{"formula": "Al₅Ga₂Rh₄Cr₂", "sg": "R3̄m, no. 166", "xc": "r2SCAN meta-GGA", "net moment [μB/atom]": 0.0}
{"formula": "AlLa₂I₃", "sg": "P3̄m1, no. 164", "case": "wavelength: 555, thickness: 200", "xc": "PBEsol, from the optical spectrum", "plasma energy of the free electrons [eV]": 2.53}
{"formula": "Zn₅Cu₅Li₂", "sg": "P3m1, no. 156", "xc": "r2SCAN meta-GGA", "net moment [μB/atom]": 0.0}
{"formula": "Mg4RhCu", "sg": "P4/nbm", "case": "spin-orbit: if heavy", "xc": "r2SCAN meta-GGA", "phonon-limited resistivity at 300 K along the best direction in r2SCAN, with any correction for spin-orbit coupling [μΩ cm]": 11.94, "ratio of the highest to the lowest resistivity by direction in r2SCAN, with any correction for spin-orbit coupling": 1.87, "phonon-limited resistivity at 77 K by Ziman's formula in r2SCAN, with any correction for spin-orbit coupling [μΩ cm]": 2.16, "rise of the phonon-limited resistivity with temperature at 300 K in r2SCAN, with any correction for spin-orbit coupling [% per K]": 0.367, "Drude lifetime of the electrons at 300 K in r2SCAN, with any correction for spin-orbit coupling [fs]": 26.5, "plasma energy in r2SCAN, with any correction for spin-orbit coupling [eV]": 3.62}